Computed values

Compound  Space group  Case  Theory  Remark  Surface energy [J/m2]  measured
KClF2  R-3m, #166  (11-20) facet, 13.0 Å thin film  LDA  doubtful: it includes the strain energy of another functional's geometry  0.19  -
V4ZnGeC2  P-6m2, #187  (11-20) facet, 7.3 Å thin film  r²SCAN  -  2.60  -
orthorhombic perovskite YInO3  -  (001) facet, 5.5 Å thin film  r²SCAN  -  1.45  -
ScNiP  Pnma  (100) surface, 6.3 Å film  r²SCAN  -  2.14  -
CaF2  Fm-3m  (311) surface, 9.8 Å film  r2SCAN+D4  -  1.15  CaF2 (Fm-3m): surface energy = 0.45 J/m² (298 K)
Rb2TlBr3  Immm, #71  (001) facet, 21.5 Å thin film  PET-OMat-S (machine-learned potential)  -  0.16  -
LaIrIn2  Cmcm, #63  (001) facet, 16.3 Å thin film  r2SCAN+SOC  doubtful: it includes the strain energy of another functional's geometry  1.12  -
Pt3Ag  R-3m  (11-20) surface, 8.3 Å film  HISS  doubtful: it includes the strain energy of another functional's geometry  1.87  -
NpPt  Cmcm, #63  (010) facet, 10.3 Å thin film  rMS-RPBEl  doubtful: it includes the strain energy of another functional's geometry  1.03  -
CoNi2Zn  P4/mmm, #123  (110) facet, 3.6 Å thin film  PET-OMat-S (machine-learned potential)  -  1.93  -
AgCuAl  I4mm, #107  (100) facet, 6.3 Å thin film  LDA  doubtful: it includes the strain energy of another functional's geometry  1.61  -
Hf4ZnAlN2  P-6m2, #187  (11-20) facet, 8.0 Å thin film  r²SCAN  -  2.09  -
Np2Se5  P42/nmc, #137  (001) facet, 5.2 Å thin film  PBEsol  -  0.50  -
Al2BP2As  I-4m2, #119  (100) facet, 3.6 Å thin film  r²SCAN  -  0.65  -
CaRhBi2  P4/nmm  (100) surface, 9.0 Å film  MACE-MPA-0 (machine-learned potential)  -  0.43  -
FePd2Ni5  I4/mmm  (100) surface, 3.6 Å film  PBEsol  -  2.34  -